DFT results

Within LDA+U, titanium on the rhodium site (TiRh) in rubidium rhodium fluoride (Rb3RhF6) (space group P-1) (sublattice concentration 1/4) is found to have a net magnetic moment of the simulation cell (spin only) of 1 μ_B and a highest spin moment of any atom of 0.808 μ_B.
Within BEEF-vdW, aluminum on the nickel site (AlNi) in strontium nickel iridium oxide (Sr3NiIrO6) (space group R-3c) (sublattice concentration 1/4) (remark: doubtful: the moment doesn't fit the electron count, so bands are partly filled on this k-mesh) is found to have a net magnetic moment of the simulation cell (spin only) of 6.868 μ_B and a highest spin moment of any atom of 1.475 μ_B.
Iron on the zinc site (FeZn) (site 1 of 3) in ordered Hg0.4Zn0.6Se (space group Cm) (sublattice concentration 1/9) was studied in DFT (PBEsol) (remark: doubtful: the moment doesn't fit the electron count, so bands are partly filled on this k-mesh), where its net magnetic moment of the simulation cell (spin only) equals 4.222 μ_B and its highest spin moment of any atom equals 3.238 μ_B.
Within TM, a neutral yttrium-site vacancy (VY) in yttrium scandium gallium nitride (Y2Sc2GaN5) (space group R-3m) (supercell of 30 atoms) (remark: doubtful: the moment doesn't fit the electron count, so bands are partly filled on this k-mesh) is found to have a net magnetic moment of the simulation cell (spin only) of 1.864 μ_B and a highest spin moment of any atom of 0.239 μ_B.
Lead on the copper site (PbCu) (site 2 of 2) in copper tin chloride (Cu2SnCl6) (space group R3) (sublattice concentration 1/8) was studied in DFT (LDA) (remark: doubtful: the moment doesn't fit the electron count, so bands are partly filled on this k-mesh), where its net magnetic moment of the simulation cell (spin only) equals 0.575 μ_B and its highest spin moment of any atom equals 0.132 μ_B.
Within DFT (r2SCAN), neutral interstitial fluorine (F_i) in potassium sodium chromium fluoride (K2NaCrF6) (space group Fm-3m) (supercell of 30 atoms) is found to have a net magnetic moment of the simulation cell (spin only) of 8 μ_B and a highest spin moment of any atom of 2.533 μ_B.
Within PBEsol+SOC, cadmium on the tin site (CdSn) in K2NiF4-type SnBa2O4 (sublattice concentration 1/5) is found to have a net magnetic moment of the simulation cell (spin only) of 1.992 μ_B, a highest spin moment of any atom of 0.249 μ_B and a max. abs. orbital moment on a single atom of 0.018 μ_B.
Silicon on the phosphorus site (SiP) (4-fold site) in rubidium potassium gold phosphide (RbKAuP) (space group Amm2) (sublattice concentration 1/8) was studied in vdW-DF2, where its net magnetic moment of the simulation cell (spin only) equals 1 μ_B and its highest spin moment of any atom equals 0.381 μ_B.
A neutral zirconium-site vacancy (VZr) (site 1 of 3) in ordered Hf0.25Zr0.75O2 (space group Cm) (supercell of 36 atoms) was studied in DFT (PBEsol), where its net magnetic moment of the simulation cell (spin only) equals 4 μ_B and its highest spin moment of any atom equals 0.721 μ_B.
Within optB88-vdW, tungsten on the vanadium site (W_V) in nickel vanadium oxide (NiVO4) (space group Imma) (sublattice concentration 1/6) (remark: doubtful: the moment doesn't fit the electron count, so bands are partly filled on this k-mesh) is found to have a net magnetic moment of the simulation cell (spin only) of 6.055 μ_B and a highest spin moment of any atom of 0.900 μ_B.
Zinc on the vanadium site (Zn_V) in magnesium vanadium oxide (MgVO3) (space group Cmcm) (8.33% Zn doping) was studied in BEEF-vdW, where its net magnetic moment of the simulation cell (spin only) equals 8.999 μ_B and its highest spin moment of any atom equals 0.974 μ_B.
Within r²SCAN+rVV10, V substituting for Sb (3-fold site) in stibnite Sb2S3 (space group Pnma) (1 in 16) is found to have a net magnetic moment of the simulation cell (spin only) of 2 μ_B and a highest spin moment of any atom of 1.863 μ_B.
Within DFT (PBEsol), a neutral aluminum-site vacancy (VAl) (12-fold site) in Co-Al compound CoAl3 (space group P-3m1) (supercell of 36 atoms) (remark: doubtful) is found to have a net magnetic moment of the simulation cell (spin only) of 4.31 μ_B.
Mo substituting for Al in AlSb (space group F-43m) (1 in 16) was studied in PBEsol+SOC, where its net magnetic moment of the simulation cell (spin only) equals 1 μ_B, its highest spin moment of any atom equals 0.828 μ_B and its max. abs. orbital moment on a single atom equals 0.007 μ_B.
Bromine on the selenium site (BrSe) (6-fold site) in cesium copper zirconium selenide (CsCuZrSe3) (space group Cmcm) (sublattice concentration 1/18) was studied in DD-r²SCANH, where its net magnetic moment of the simulation cell (spin only) equals 1 μ_B and its highest spin moment of any atom equals 0.386 μ_B.
Ge substituting for N (site 6 of 8) in ZnN6 (space group C2) (1 in 48) was studied in BLYP, where its net magnetic moment of the simulation cell (spin only) equals 1 μ_B and its highest spin moment of any atom equals 0.386 μ_B.
Co substituting for W (site 1 of 2) in monoclinic WO3 (space group P21/c) (1 in 8) was studied in DFT (r2SCAN), where its net magnetic moment of the simulation cell (spin only) equals 3 μ_B and its highest spin moment of any atom equals 1.223 μ_B.
Within HISS, a neutral As vacancy in TeAsI (space group C2/m) (36-atom cell) (remark: doubtful) is found to have a net magnetic moment of the simulation cell (spin only) of 1 μ_B.
Within PBEsol+U, Gd substituting for La in rhombohedral LaGaO3 (space group R-3c) (1 in 8) is found to have a net magnetic moment of the simulation cell (spin only) of 7 μ_B and a highest spin moment of any atom of 6.857 μ_B.
Na substituting for Si in beta-cristobalite SiO2 (space group I-42d) (1 in 16) was studied in DFT (r2SCAN), where its net magnetic moment of the simulation cell (spin only) equals 3 μ_B and its highest spin moment of any atom equals 0.521 μ_B.
Within DFT (PBEsol), platinum on the aluminum site (PtAl) in chalcopyrite AlCuS2 (sublattice concentration 1/8) (remark: doubtful: the moment doesn't fit the electron count, so bands are partly filled on this k-mesh) is found to have a net magnetic moment of the simulation cell (spin only) of 1.538 μ_B and a highest spin moment of any atom of 0.405 μ_B.
Ruthenium on the vanadium site (Ru_V) in tetragonal scheelite VBiO4 (sublattice concentration 1/4) was studied in PBEsol+SOC (remark: doubtful: the moment doesn't fit the electron count, so bands are partly filled on this k-mesh), where its net magnetic moment of the simulation cell (spin only) equals 1.647 μ_B, its highest spin moment of any atom equals 0.983 μ_B and its max. abs. orbital moment on a single atom equals 0.036 μ_B.
Within PBEsol+SOC, a neutral cadmium-site vacancy (VCd) (site 2 of 2) in magnesium cadmium mercury sulfide (Mg3Cd2HgS6) (space group Cm) (supercell of 36 atoms) (remark: doubtful: the moment doesn't fit the electron count, so bands are partly filled on this k-mesh) is found to have a net magnetic moment of the simulation cell (spin only) of 1.849 μ_B, a highest spin moment of any atom of 0.208 μ_B and a max. abs. orbital moment on a single atom of 0.006 μ_B.
Within DFT (r2SCAN), arsenic on the tellurium site (AsTe) (site 1 of 2) in Ga2Ag2STe3 (space group C2) (sublattice concentration 1/12) is found to have a net magnetic moment of the simulation cell (spin only) of 1 μ_B and a highest spin moment of any atom of 0.271 μ_B.
Within r²SCAN+D3(BJ), a neutral As vacancy in Cs4Au2AsBi (space group Amm2) (32-atom cell) (remark: doubtful) is found to have a net magnetic moment of the simulation cell (spin only) of 1 μ_B.
Copper on the mercury site (CuHg) in cadmium mercury zinc selenide (CdHgZn2Se4) (space group Pm) (sublattice concentration 1/4) was studied in r²SCAN+D3(BJ)-ATM (remark: doubtful: the moment doesn't fit the electron count, so bands are partly filled on this k-mesh), where its net magnetic moment of the simulation cell (spin only) equals 0.851 μ_B and its highest spin moment of any atom equals 0.251 μ_B.
A neutral antimony-site vacancy (VSb) in cesium rubidium copper antimonide (Cs3Rb2CuSb2) (space group R-3m) (supercell of 32 atoms) was studied in DFT (PBEsol) (remark: doubtful: the moment doesn't fit the electron count, so bands are partly filled on this k-mesh), where its net magnetic moment of the simulation cell (spin only) equals 0.750 μ_B and its highest spin moment of any atom equals 0.040 μ_B.
A neutral F vacancy (site 5 of 6) in BaBi2F12 (space group P-1) (30-atom cell) was studied in r²SCAN+D3(BJ), where its net magnetic moment of the simulation cell (spin only) equals 1 μ_B and its highest spin moment of any atom equals 0.215 μ_B.
Within DFT (PBEsol), a neutral chlorine-site vacancy (VCl) (4-fold site) in potassium magnesium chloride (KMgCl3) (space group P4/mbm) (supercell of 40 atoms) is found to have a net magnetic moment of the simulation cell (spin only) of 1 μ_B and a highest spin moment of any atom of 0.066 μ_B.
Lanthanum on the calcium site (LaCa) in Ca2Cs2PAs (space group P4mm) (sublattice concentration 1/8) was studied in r²SCAN+D4 (remark: doubtful), where its net magnetic moment of the simulation cell (spin only) equals 0.000 μ_B and its highest spin moment of any atom equals 0.000 μ_B.
A neutral tungsten-site vacancy (VW) (site 2 of 2) in manganese tungsten oxide (Mn3WO6) (space group R-3) (supercell of 40 atoms) was studied in r²SCAN+rVV10 (remark: not the ground state), where its net magnetic moment of the simulation cell (spin only) equals 54 μ_B and its highest spin moment of any atom equals 4.152 μ_B.
Within PBEsol+SOC, boron on the nitrogen site (BN) in SiN2 (space group Pa-3) (sublattice concentration 1/16) is found to have a net magnetic moment of the simulation cell (spin only) of 1.93 μ_B, a highest spin moment of any atom of 0.487 μ_B and a max. abs. orbital moment on a single atom of 0.000 μ_B.